First-principles data

Compound & System & Functional & Remark & Result \\
\hline
adlayer of NH on the Al-terminated (110) surface of D0₂₃-type ZrAl$_{3}$ & supercell area of 1.47 nm² & r2SCAN+rVV10//rev-vdW-DF2 & not checked against measurements; the surface itself rearranges; at best metastable in rev-vdW-DF2 & mean formation energy per adsorbate (16.3 per nm², against NH3(g) and H2(g)) -0.65 eV \\
an adlayer of CHC on Al/Cu-terminated η2-CuAl(001) (axes b < c < a) & 1.23 nm² cell & rev-vdW-DF2 & not checked against measurements; the surface itself rearranges & mean formation energy per adsorbate (4.1 per nm², against CH4(g) and H2(g)) 3.66 eV; mean formation energy per adsorbate (5.7 per nm², against CH4(g) and H2(g)) 3.68 eV; mean formation energy per adsorbate (8.1 per nm², against CH4(g) and H2(g)) 3.76 eV; mean formation energy per adsorbate (9.7 per nm², against CH4(g) and H2(g)) 3.86 eV; mean formation energy per adsorbate (10.6 per nm², against CH4(g) and H2(g)) 3.93 eV \\
an adlayer of CH on Rh(100) & 1.16 nm² cell & optB88-vdW//rev-vdW-DF2 & - & mean formation energy per adsorbate (0.9 per nm², against CH4(g) and H2(g)) 0.41 eV; mean formation energy per adsorbate (3.4 per nm², against CH4(g) and H2(g)) 0.39 eV; mean formation energy per adsorbate (5.2 per nm², against CH4(g) and H2(g)) 0.43 eV; mean formation energy per adsorbate (6.9 per nm², against CH4(g) and H2(g)) 0.45 eV; mean formation energy per adsorbate (7.7 per nm², against CH4(g) and H2(g)) 0.56 eV; mean formation energy per adsorbate (8.6 per nm², against CH4(g) and H2(g)) 0.65 eV \\
an adlayer of atomic C on Al/Cu-terminated θ-CuAl2(101) & 1.41 nm² cell & optB88-vdW//rev-vdW-DF2 & not checked against measurements; the surface itself rearranges; lies above a mixture of thinner and denser layers in rev-vdW-DF2 & mean formation energy per adsorbate (2.1 per nm², against CH4(g) and H2(g)) 1.98 eV; mean formation energy per adsorbate (4.3 per nm², against CH4(g) and H2(g)) 1.92 eV; mean formation energy per adsorbate (6.4 per nm², against CH4(g) and H2(g)) 1.93 eV \\
acac overlayer on the (111) face of platinum & 1.69 nm² cell, acac: acetylacetonate & rev-vdW-DF2 & not checked against measurements & mean formation energy per adsorbate (4.1 per nm², against CH4(g), H2O(g) and H2(g)) 5.37 eV; mean formation energy per adsorbate (5.3 per nm², against CH4(g), H2O(g) and H2(g)) 5.76 eV \\
surface-bound NH$_{2}$ on the mixed Si/Ti-terminated (0001) plane of Ti$_{5}$Si$_{3}$ & supercell area of 1.44 nm² & RPBE//rev-vdW-DF2 & not checked against measurements; the program warned about an electronic state & mean formation energy per adsorbate (0.7 per nm², against NH3(g) and H2(g)) -0.96 eV; mean formation energy per adsorbate (2.8 per nm², against NH3(g) and H2(g)) -0.77 eV; mean formation energy per adsorbate (4.2 per nm², against NH3(g) and H2(g)) -0.59 eV; mean formation energy per adsorbate (6.9 per nm², against NH3(g) and H2(g)) -0.29 eV; mean formation energy per adsorbate (8.3 per nm², against NH3(g) and H2(g)) -0.17 eV; mean formation energy per adsorbate (9.7 per nm², against NH3(g) and H2(g)) -0.04 eV \\
adlayer of dmap on Al-terminated Ni2Al3(10-11) & 1.93 nm² cell, dmap: 1-dimethylamino-2-propoxide & RPBE//rev-vdW-DF2 & not checked against measurements & mean formation energy per adsorbate (0.5 per nm², against CH4(g), H2O(g), NH3(g) and H2(g)) 4.25 eV; mean formation energy per adsorbate (1.0 per nm², against CH4(g), H2O(g), NH3(g) and H2(g)) 4.36 eV; mean formation energy per adsorbate (1.6 per nm², against CH4(g), H2O(g), NH3(g) and H2(g)) 4.45 eV; mean formation energy per adsorbate (2.1 per nm², against CH4(g), H2O(g), NH3(g) and H2(g)) 4.52 eV; mean formation energy per adsorbate (2.6 per nm², against CH4(g), H2O(g), NH3(g) and H2(g)) 4.88 eV; mean formation energy per adsorbate (4.1 per nm², against CH4(g), H2O(g), NH3(g) and H2(g)) 5.48 eV \\
O-covered Ir(100) surface (atomic O adlayer) & supercell area of 1.19 nm² & rev-vdW-DF2 & - & mean formation energy per adsorbate (14.3 per nm², against O2(g)) -1.55 eV; mean formation energy per adsorbate (15.9 per nm², against O2(g)) -1.25 eV \\
surface-bound C$_{2}$H$_{5}$ on the mixed Al/Ru-terminated (110) plane of RuAl & supercell area of 1.01 nm² & rev-vdW-DF2 & not checked against measurements & mean formation energy per adsorbate (7.9 per nm², against CH4(g) and H2(g)) 1.38 eV; mean formation energy per adsorbate (8.9 per nm², against CH4(g) and H2(g)) 1.64 eV \\
adlayer of Cp on Al-terminated NiAl(100) & supercell area of 1.49 nm² & rev-vdW-DF2 & not checked against measurements & mean formation energy per adsorbate (4.7 per nm², against CH4(g) and H2(g)) 4.94 eV \\
an adlayer of CH3O on Co/Si-terminated CoSi2(110) & 1.21 nm² cell & rev-vdW-DF2 & not checked against measurements & mean formation energy per adsorbate (0.8 per nm², against CH4(g), H2O(g) and H2(g)) -0.17 eV; mean formation energy per adsorbate (3.3 per nm², against CH4(g), H2O(g) and H2(g)) -0.08 eV; mean formation energy per adsorbate (4.9 per nm², against CH4(g), H2O(g) and H2(g)) 0.07 eV; mean formation energy per adsorbate (6.6 per nm², against CH4(g), H2O(g) and H2(g)) 0.15 eV; mean formation energy per adsorbate (8.2 per nm², against CH4(g), H2O(g) and H2(g)) 0.30 eV; mean formation energy per adsorbate (9.9 per nm², against CH4(g), H2O(g) and H2(g)) 0.53 eV \\